formula & symmetry & case & theory & remark & result \\
\hline
ilmenite nickel titanate & R$\bar{3}$, #148 & Sc at the Ti position, sublattice concentration 1/8 & r²SCAN+rVV10 & not the ground state & net spin magnetization integrated over the cell 15 μ_B; maximum local spin moment 1.639 μ_B \\
RbLi2F3 & #139 & neutral vacancy on the F sublattice (4-fold site), supercell of 30 atoms & r²SCAN & - & net spin magnetization integrated over the cell 1 μ_B; maximum local spin moment 0.015 μ_B \\
sodalite-type tetracalcium trialuminate & - & P at the O position (3-fold site), sublattice concentration 1/26 & r²SCAN+rVV10 & - & net spin magnetization integrated over the cell 1 μ_B; maximum local spin moment 0.455 μ_B \\
aluminum titanium oxide Al$_4$TiO$_8$ & C2/m, #12 & Zn at the Al position (4-fold site), sublattice concentration 1/12 & r²SCAN & - & net spin magnetization integrated over the cell 1 μ_B; maximum local spin moment 0.215 μ_B \\
Al$_3$PAs$_2$ & I$\bar{4}$m2, #119 & neutral P self-interstitial, 30 atoms/cell & r²SCAN & - & net spin magnetization integrated over the cell 1 μ_B; maximum local spin moment 0.199 μ_B; median optical transition energy 4.670 eV \\
antifluorite magnesium silicide & - & S at the Si position, sublattice concentration 1/16 & PBEsol+D3(BJ) & - & net spin magnetization integrated over the cell 0.001 μ_B; maximum local spin moment 0.000 μ_B \\
Cd$_4$Zn$_3$SeTe$_6$ & R3m, #160 & Sb at the Te position (site 3 of 6), sublattice concentration 1/18 & HSE & doubtful: a missing or small moment may come from starting with too little spin, or none & net spin magnetization integrated over the cell 0.000 μ_B; maximum local spin moment 0.000 μ_B \\
RbMg4Sb3 & R-3m & neutral Sb vacancy (8-fold site), 32-atom cell & optB88-vdW & doubtful & net spin magnetization integrated over the cell 1.001 μ_B \\